{"compound": "Si(110) surface with Cl termination", "system": "reaction GeCl2(g) + Cl* → GeCl3* (insertion in a surface bond) at a surface Si atom, 1.25 nm² cell", "method": "HSE06-D3(BJ)//r2SCAN+rVV10 with a ωB97M-V cluster correction", "remark": "not checked against measurements; includes the strain of a crowded layer", "surface reaction barrier from the adsorbed reactant, E_act [eV]": 2.27, "ΔE‡ measured from the infinitely separated reactants [eV]": 1.81, "activation energy of the reverse reaction [eV]": 1.31, "Ea,overall (largest energy increase from any state to a later one) [eV]": 2.27}
{"compound": "a-Si₃N₄ with 4.3 NH₂/nm² and 4.3 NH/nm²", "system": "reaction RuO4 → RuO4* (in which the surface's Si-N bond parts), 1.16 nm² cell", "method": "optB88-vdW//r2SCAN+rVV10", "remark": "r2SCAN+rVV10 missed its lab check on barriers; an electron probably moves on adsorption; an unconfirmed saddle; its edge-sharing tetrahedra may be unusually reactive; its electronic state is in doubt; one patch of a glass that a learned potential made; the slab has a lower form", "ETS − EIS, with the adsorbed state as initial state (IS) [eV]": 1.08}
{"compound": "SiO₂(101) surface (α-cristobalite) bearing 4.9 OH/nm² as single silanols", "system": "reaction O-H* + AlCl3 → O-AlCl2* + HCl (first ligand exchange), 1.63 nm² cell", "method": "RPBE//r2SCAN+rVV10", "remark": "r2SCAN+rVV10 missed its lab check on barriers; a lower path may exist", "surface reaction barrier from the adsorbed reactant, E_act [eV]": 0.73, "ΔE‡ measured from the infinitely separated reactants [eV]": -0.12, "barrier for the back reaction of the adsorbed products [eV]": 0.46, "energetic span of the reaction path, desorption included (largest rise from any state to a later one) [eV]": 0.80}
{"compound": "otherwise clean Si(001)-2×1, with its top two layers of Ge", "system": "reaction H* + H* → H2(g) (recombinative desorption) at neighbouring atoms of two dimers in one row (Ge-H and Ge-H), 2.36 nm² cell", "method": "HSE06-D3(BJ)//r2SCAN+rVV10", "remark": "r2SCAN+rVV10 missed its lab check on barriers; the reference surface relaxed to a lower form", "activation energy [eV]": 1.49, "barrier for the back reaction of the adsorbed products [eV]": 0.71}
{"compound": "α-AlF₃(11-20)", "system": "ligand transfer F* + Si(CH3)4 → CH3* + SiF(CH3)3, which hands CH3 to a top Al atom (originally bonded to 5 F), 1.39 nm² cell", "method": "r2SCAN+rVV10", "remark": "this method missed its lab check on barriers", "forward activation barrier starting from the adsorbed reactant [eV]": 1.09, "relative energy of the transition state, with the separated reactants as zero [eV]": 0.40, "ETS − E_products(ads) [eV]": 1.08, "effective barrier including desorption, defined as the largest rise from any state to a later state [eV]": 1.09}
{"compound": "hydroxylated β-Ga2O3(010), with 5.8 terminal OH and 5.8 bridging OH per nm²", "system": "reaction O-H* + InEt3 → O-InEt2* + C2H6 (first ligand exchange), 1.37 nm² cell", "method": "HSE06-D3(BJ)//r2SCAN+rVV10", "remark": "r2SCAN+rVV10 missed its lab check on barriers", "surface reaction barrier from the adsorbed reactant, E_act [eV]": 0.60, "ΔE‡ measured from the infinitely separated reactants [eV]": -0.68, "barrier for the back reaction of the adsorbed products [eV]": 1.60, "energetic span of the reaction path, desorption included (largest rise from any state to a later one) [eV]": 0.60}
{"compound": "(0001) face of ruthenium with 0.25 monolayer of atomic oxygen in a (2×2) superstructure on threefold hcp sites", "system": "reaction MeOH → OMe* + H* (dissociative adsorption), 1.01 nm² cell", "method": "r2SCAN+rVV10", "remark": "this method missed its lab check on barriers", "surface reaction barrier from the adsorbed reactant, E_act [eV]": 0.74, "ΔE‡ measured from the infinitely separated reactants [eV]": -0.42, "activation energy of the reverse reaction [eV]": 0.02}
{"compound": "fluorinated bixbyite In₂O₃(111) with 3.4 F/nm²", "system": "ligand transfer F* + Sn(acac)2 → acac* + SnF(acac), which hands acac to a top In atom (originally bonded to 3 O and 3 F), 1.78 nm² cell", "method": "r2SCAN+rVV10", "remark": "this method missed its lab check on barriers; a higher saddle may lie on the way; a lower path may exist; the barrier may be largely the molecule's release from another site", "forward activation barrier starting from the adsorbed reactant [eV]": 0.91, "relative energy of the transition state, with the separated reactants as zero [eV]": -0.67, "ETS − E_products(ads) [eV]": 1.39}
{"compound": "H-covered GaN(0001), with one In atom in the nearest like top site that isn't bonded to the site", "system": "reaction H* + H* → H2(g) (recombinative desorption) at two neighbouring top atoms (Ga-H and Ga-H), H on three top atoms in four, 1.05 nm² cell", "method": "RPBE//r2SCAN+rVV10", "remark": "r2SCAN+rVV10 missed its lab check on barriers", "activation energy [eV]": 2.33}
{"compound": "fluorine-functionalized amorphous Al₂O₃ at a coverage of 7.2 F/nm²", "system": "reaction SiMe3(NMe2) → SiMe3* + NMe2* (SiMe3(NMe2) = (dimethylamino)trimethylsilane), 1.11 nm² cell", "method": "rev-vdW-DF2//r2SCAN+rVV10", "remark": "r2SCAN+rVV10 missed its lab check on barriers; one patch of a glass that a learned potential made; the slab has a lower form", "ETS − EIS, with the adsorbed state as initial state (IS) [eV]": 2.10, "transition-state level, with the zero of energy at the separated reactants [eV]": 0.34}
{"compound": "clean (111) facet of Cu", "system": "reaction CHO2* + H2O → HCOOH + OH* at a full inhibitor layer of HCOOH (bound by HCOOH → CHO2* + ½ H2; 6.7 per nm²), 1.48 nm² cell", "method": "RPBE//r2SCAN+rVV10", "remark": "r2SCAN+rVV10 missed its lab check on layers' densities and losses; includes a rearrangement of the surface", "ETS − EIS, with the adsorbed state as initial state (IS) [eV]": 0.14}
{"compound": "clean (110) facet of W", "system": "reaction BuCN → C5H8N* + H* (by C-H scission; BuCN = pentanenitrile), 1.13 nm² cell", "method": "rev-vdW-DF2//r2SCAN+rVV10", "remark": "r2SCAN+rVV10 missed its lab check on barriers", "ETS − EIS, with the adsorbed state as initial state (IS) [eV]": 0.77, "transition-state level, with the zero of energy at the separated reactants [eV]": -2.89}
{"compound": "AlN(0001) with 75% of the surface Al atoms bearing NH₂ and 25% bearing NH₃", "system": "reaction N-H* + Mo(C6H6)2 → N-Mo(C6H6)(C6H6·H)*, 1.00 nm² cell", "method": "rev-vdW-DF2//r2SCAN+rVV10", "remark": "r2SCAN+rVV10 missed its lab check on barriers; a lower path may exist; the polar slab has an unscreened field", "ETS − EIS, with the adsorbed state as initial state (IS) [eV]": 3.41}
{"compound": "bare TiSi₂(001) in the C54 phase", "system": "reaction Ru(dmpd)2 → Ru(dmpd)* + dmpd* (with further changes of bonds; Ru(dmpd)2 = bis(2,4-dimethylpentadienyl)ruthenium), 1.57 nm² cell", "method": "rev-vdW-DF2//r2SCAN+rVV10", "remark": "r2SCAN+rVV10 missed its lab check on barriers; a higher saddle may lie on the way; crowded by its periodic images; includes a rearrangement of the surface; other bonds change too; the adsorbed molecule has a nearly broken bond; the saddle may be that of another motion; the slab has a lower form", "ETS − EIS, with the adsorbed state as initial state (IS) [eV]": 1.78}
{"compound": "(111)-oriented iridium with a clean surface", "system": "etch step O2(g) → O (on 1 Ir) + O (on 3 Ir) (O2 breaking its O-O bond), 1.02 nm² cell", "method": "RPBE//r2SCAN+rVV10", "remark": "not checked against measurements", "forward activation barrier starting from the adsorbed reactant [eV]": 0.19, "relative energy of the transition state, with the separated reactants as zero [eV]": -0.51}
{"compound": "non-crystalline silicon oxycarbide containing 9 atom % C but no H (simulation cell Si₄₂C₁₀O₆₄)", "system": "reaction Si-O + H2 → Si-H + H-O of one molecule with one Si-O bond, at the bond with the lowest transition state found", "method": "PBE0-D3(BJ) on r2SCAN+rVV10 geometries", "remark": "barely checked against measurements; the glass is a bond-switching model; probably about 0.2 eV too low, to judge by coupled cluster on molecules", "activation energy relative to the molecule's lowest-energy state next to the bond [eV]": 1.53}
{"compound": "Si₄₄N₆₂H₂₆ supercell representing amorphous SiN:H with 20 at% H", "system": "reaction Si-N + H2O → Si-OH + H-N of one molecule with one Si-N bond, at one 1.74 Å bond picked for a low transition state, with the attacked Si bonded to 4 N, and the leaving N to 1 H and 2 Si at angles of 115° and 124° to the bond", "method": "r2SCAN+rVV10", "remark": "barely checked against measurements; the glass is a bond-switching model; probably about 0.2 eV too low, to judge by coupled cluster on molecules; next to no barrier is left with zero-point energy; the attacked bond doesn't fully break", "activation energy relative to the molecule's lowest-energy state next to the bond [eV]": 0.08}
{"compound": "otherwise clean Si(001)-2×1 in which the first atom's dimer partner is one Sn atom", "system": "reaction H* + H* → H2(g) (recombinative desorption) at neighbouring atoms of two dimers in one row (Si-H and Si-H), 2.36 nm² cell", "method": "RPBE//r2SCAN+rVV10", "remark": "r2SCAN+rVV10 missed its lab check on barriers", "activation energy [eV]": 1.89, "barrier for the back reaction of the adsorbed products [eV]": 0.39}
{"compound": "amorphous HfO₂ surface bearing 6.7 OH groups per nm²", "system": "reaction C3H9OSi* + H2 → C3H10OSi + H* at a full inhibitor layer of (dimethylamino)trimethylsilane (bound by SiMe3(NMe2) + H* → SiC3H9* + C2H7N; 2.5 per nm²), 1.19 nm² cell", "method": "HSE06-D3(BJ)//r2SCAN+rVV10", "remark": "r2SCAN+rVV10 missed its lab check on layers' densities and losses; one patch of a glass that a learned potential made", "ETS − EIS, with the adsorbed state as initial state (IS) [eV]": 1.67, "transition-state level, with the zero of energy at the separated reactants [eV]": 1.52, "ΔE, separated reactants → adsorbed products [eV]": 1.49, "reaction energy between isolated reactants and isolated products [eV]": 1.98, "reaction energy for desorption of the gaseous product [eV]": 0.49}
{"compound": "Ge(100)-(2×1), with one H on each dimer atom", "system": "etch step (*Ge)2(*GeH)GeH + HCl(g) → (*Ge)(*GeH)GeHCl + *GeH (HCl breaking the Ge-Ge back bond), 1.28 nm² cell", "method": "HSE06-D3(BJ)//r2SCAN+rVV10", "remark": "r2SCAN+rVV10 missed its lab check on barriers; a lower path may exist", "E(TS) − E(adsorbed reactants) [eV]": 1.48, "transition-state energy minus the sum of the isolated reactant energies [eV]": 1.23, "reverse barrier height [eV]": 1.07, "overall activation barrier ΔE‡ (largest uphill difference between any state and a subsequent one) [eV]": 1.48}
{"compound": "hydroxylated monoclinic ZrO2(-111), with 4.5 bridging OH per nm²", "system": "reaction O-H* + Zr(NEtMe)4 → O-Zr(NEtMe)3* + HNEtMe (first ligand exchange), 1.33 nm² cell", "method": "r2SCAN+rVV10", "remark": "this method missed its lab check on barriers; crowded by its periodic images", "surface reaction barrier from the adsorbed reactant, E_act [eV]": 0.32, "ΔE‡ measured from the infinitely separated reactants [eV]": -2.05, "barrier for the back reaction of the adsorbed products [eV]": 0.96}
{"compound": "pristine TiN(100)", "system": "reaction BuCCH → C6H9* + H* (by C-H scission, with the H going to the surface's N; BuCCH = 1-hexyne), 1.16 nm² cell", "method": "r2SCAN+rVV10", "remark": "this method missed its lab check on barriers", "ETS − EIS, with the adsorbed state as initial state (IS) [eV]": 1.16, "transition-state level, with the zero of energy at the separated reactants [eV]": -0.02}
{"compound": "amorphous TiO₂ surface bearing 4.1 OH groups per nm²", "system": "reaction MoO2Br2 → MoO2Br* + Br*, 1.46 nm² cell", "method": "optB88-vdW//r2SCAN+rVV10", "remark": "r2SCAN+rVV10 missed its lab check on barriers; one patch of a glass that a learned potential made; the saddle may be that of another motion", "ETS − EIS, with the adsorbed state as initial state (IS) [eV]": 0.31, "transition-state level, with the zero of energy at the separated reactants [eV]": -0.90}
{"compound": "amorphous Ta₂O₅ surface bearing 4.7 OH groups per nm²", "system": "reaction [C5H7O2]* + Ru(EtCp)2 → EtCp* + [C5H7O2]Ru(EtCp)* (Ru(EtCp)2 = bis(ethylcyclopentadienyl)ruthenium) at a full inhibitor layer of acetylacetone (enol) (bound by Hacac + OH* → C5H7O2* + H2O; 3.1 per nm²), 1.27 nm² cell", "method": "ωB97M-V//r2SCAN+rVV10", "remark": "not checked against measurements; a higher saddle may lie on the way; crowded by its periodic images; from a constrained structure, not a true saddle; one patch of a glass that a learned potential made; the constraint may raise the top; the slab has a lower form", "ETS − EIS, with the adsorbed state as initial state (IS) [eV]": 4.67}